DFT results

* α-aluminum oxide [R3̄c, no. 167], H–F defect pair (Hᵢ–F_O), net spin 1 μB at charge -1 and 0 μB at charge -2, in a metastable form at charge -1: HSE06 (remark: one charge is never the lowest (negative U); it has rearranged away from the named sites; such barriers missed their lab check, and real ones can be far lower) E_b,n (classical, CC diagram, q = -1 before capture) 0.16 eV, Marcus barrier for electron capture in charge state -1 0.14 eV
* monoclinic gallium(III) oxide, vacancy–Ca defect pair (v_O–Ca_Ga), on the O site with 3 Ga neighbours at a mean 1.91 Å and the Ga site with 6 O neighbours at a mean 2.00 Å, net spin 1 μB at charge 0 and 0 μB at charge -1, in a metastable form at charge -1: DD-r²SCAN (remark: one charge is never the lowest (negative U); such barriers missed their lab check, and real ones can be far lower) E_b,n (classical, CC diagram, q = 0 before capture) 0.01 eV, Marcus barrier for electron capture in charge state 0 0.00 eV
* hexagonal La2O3 [P-3m1], Sc on La's site, net spin 1 μB at charge +1 and 0 μB at charge 0: r²SCAN (remark: one charge would lose its carrier to a band; the host also self-traps holes; from an extrapolated curve; such barriers missed their lab check, and real ones can be far lower) hole capture barrier E_b (classical, CCD, initial charge state q = 0) 0.15 eV, non-radiative hole-capture barrier by Marcus theory, starting from charge state 0 0.17 eV
* monoclinic HfO2 [P21/c], N on O's site next to N on O's site, on the O site with 3 Hf neighbours at a mean 2.08 Å and the O site with 3 Hf neighbours at a mean 2.08 Å, net spin 2 μB at charge +2 and 1 μB at charge +1: HISS (remark: the spin is unsure; the host also self-traps holes; such barriers missed their lab check, and real ones can be far lower) hole capture barrier E_b (classical, CCD, initial charge state q = +1) 0.53 eV, non-radiative hole-capture barrier by Marcus theory, starting from charge state +1 0.54 eV
* 4H-SiC [P63mc], P on C's site next to P on Si's site, on the hexagonal site of C and the quasi-cubic site of Si, net spin 0 μB at charge +2 and 1 μB at charge +1: r²SCAN (remark: one charge is never the lowest (negative U); the pair isn't bound at some charges; such barriers missed their lab check, and real ones can be far lower) hole capture barrier E_b (classical, CCD, initial charge state q = +1) 0.54 eV
* monoclinic zirconium dioxide [P2₁/c, no. 14], substitutional C on the O site (C_O), on the O site with 4 Zr neighbours at a mean 2.21 Å, net spin 1 μB at charge +1 and 0 μB at charge 0, in a metastable form at charge +1: DD-r²SCAN (remark: one charge is never the lowest (negative U); such barriers missed their lab check, and real ones can be far lower) E_b,n (classical, CC diagram, q = +1 before capture) 0.62 eV, Marcus barrier for electron capture in charge state +1 0.47 eV
* α-quartz silicon dioxide, Hf–F defect pair (Hf_Si–F_O), net spin 0 μB at charge +1 and 1 μB at charge 0, in a metastable form at charge +1: DD-r²SCAN (remark: it has rearranged away from the named sites; one charge is never the lowest (negative U); the carrier changes its orbital on the way; one vibration describes it poorly; such barriers missed their lab check, and real ones can be far lower) hole capture barrier E_b (classical, CCD, initial charge state q = 0) 1.78 eV, non-radiative hole-capture barrier by Marcus theory, starting from charge state 0 1.27 eV
* rutile stannic oxide, substitutional Cu on the Sn site (Cu_Sn), net spin 4 μB at charge +1 and 3 μB at charge 0, in a metastable form at charge 0: HSE06 (remark: the spin is unsure; from an extrapolated curve; such barriers missed their lab check, and real ones can be far lower) E_b,n (classical, CC diagram, q = +1 before capture) 0.51 eV, Marcus barrier for electron capture in charge state +1 0.51 eV, non-radiative hole-capture barrier by Marcus theory, starting from charge state 0 0.09 eV
* zircon-type hafnium orthosilicate, substitutional N on the O site (N_O), net spin 0 μB at charge +1 and 1 μB at charge 0: r²SCAN (remark: one charge is never the lowest (negative U); the same atoms are lower as another defect; the spin is unsure; a lower electronic state was found; one vibration describes it poorly; from an extrapolated curve; such barriers missed their lab check, and real ones can be far lower) E_b,n (classical, CC diagram, q = +1 before capture) 0.13 eV
* silicon, Ni–In defect pair (Niᵢ–In_Si), net spin 0 μB at charge +1 and 1 μB at charge 0: DD-r²SCAN (remark: such barriers missed their lab check, and real ones can be far lower) hole capture barrier E_b (classical, CCD, initial charge state q = 0) 0.02 eV, non-radiative hole-capture barrier by Marcus theory, starting from charge state 0 0.02 eV
* rutile (titania), substitutional Au on the Ti site (Au_Ti), net spin 0 μB at charge +1 and 1 μB at charge 0: HISS (remark: one charge is never the lowest (negative U); depends on the cell's size; a lower state was found; from an extrapolated curve; such barriers missed their lab check, and real ones can be far lower) E_b,n (classical, CC diagram, q = +1 before capture) 0.13 eV
* cubic indium(III) oxide, substitutional Co on the In site (Co_In), on the In site with 6 O neighbours at a mean 2.18 Å, net spin 4 μB at charge 0 and 3 μB at charge -1: r²SCAN (remark: the spin is unsure; a lower electronic state was found; the carrier changes its orbital on the way; a real capture probably passes through an excited state; one charge would lose its carrier to a band; such barriers missed their lab check, and real ones can be far lower) E_b,n (classical, CC diagram, q = 0 before capture) 0.20 eV